Computed values

r²SCAN gives Hg₂Li₅As₃Se₁₂ (space group P4̄, #81) a magnetic moment of 0.0 μB/atom. r2SCAN+D4 gives GeBrCl₄ (space group P1, #1) a magnetic moment of 0.0 μB/atom. r²SCAN gives ZnRh₂Fe (space group Fm3̄m, #225) a magnetic moment of 1.1 μB/atom. r2SCAN+rVV10 gives 2H-CdI2 (space group P-3m1) a magnetic moment of 0.0 μB/atom. r²SCAN predicts that RhBaF₇ (space group P1̄, #2) (remark: the magnetic order is undecided) has a magnetic moment of 0.0 μB/atom. r²SCAN gives Rh₅ScU₂B₂ (space group P4/mbm, #127) a magnetic moment of 0.5 μB/atom. r²SCAN predicts that Tl3BSe3 (space group P21/m) has a magnetic moment of 0.0 μB/atom. GGA-PBE predicts that Co2SnO5(OH) (space group Cm) has a magnetic moment of 0.1 μB/atom. r2SCAN+D4 predicts that NH3SO2 (space group C2) has a magnetic moment of 0.0 μB/atom. r²SCAN predicts that Ni₃Ca₂Ge₂Si₂ (space group P4̄m2, #115) has a magnetic moment of 0.0 μB/atom. rev-vdW-DF2 gives K2Mg2BiSb (space group P4/nmm) a magnetic moment of 0.0 μB/atom. r2SCAN+D4 predicts that IrSbTe (space group P2₁3, #198) has a magnetic moment of 0.0 μB/atom. r²SCAN predicts that Mn₂Zn₂TeO₈ (space group C2/m, #12) has a magnetic moment of 0.0 μB/atom. r²SCAN predicts that ZnNi₃CaGe (space group P6̄2m, #189) has a magnetic moment of 0.0 μB/atom. r2SCAN+rVV10 gives AlGeTe (space group P3̄m1, #164) a magnetic moment of 0.0 μB/atom. r²SCAN predicts that Be₃Os (space group I4/mmm, #139) has a magnetic moment of 0.0 μB/atom. r²SCAN gives UTh₃O₈ (space group R3̄m, #166) a magnetic moment of 0.2 μB/atom. PBE+U gives CrFe₄Ra₃O₁₂ (space group C2, #5) a magnetic moment of 0.0 μB/atom. r²SCAN predicts that WOs4 (space group Cmcm) has a magnetic moment of 0.0 μB/atom. HSE gives Li2Sr2W3O12 (space group R32) a magnetic moment of 0.0 μB/atom. r²SCAN predicts that Fe₄La₂Sr₂O₁₁ (space group Amm2, #38) has a magnetic moment of 0.0 μB/atom. optB86b-vdW gives Ag₂NO₃ (space group I4̄2m, #121) a magnetic moment of 0.0 μB/atom. r2SCANh gives Th₂CN₄ (space group P3̄m1, #164) a magnetic moment of 0.0 μB/atom. r²SCAN predicts that FeBaAs₂ (space group P2₁/m, #11) has a magnetic moment of 0.0 μB/atom.